According to DFT (PBEsol), In2Ga6AsP3Sb4 (space group Fmm2) has a ΔHf of -0.17 eV/atom.
At the DFT-LDA level, Pb2GaLiO6 (space group P-31m) shows a computed gap between the highest occupied and lowest unoccupied levels of 0.000 eV.